DFT results

When the reaction O-H* + Hf(NO3)4 → O-Hf(NO3)3* + HNO3 at a full inhibitor layer of (dimethylamino)trimethylsilane (bound by SiMe3(NMe2) + H* → SiC3H9* + C2H7N; 2.5 per nm²) on a-HfO$_2$ with an OH site density of 6.7 sites/nm² (surface cell area 1.19 nm²) is calculated with optB88-vdW//r2SCAN+rVV10 (remark: not checked against measurements; one patch of a glass that a learned potential made), the reaction energy (from the separated reactants to the separated products) is -0.80 eV.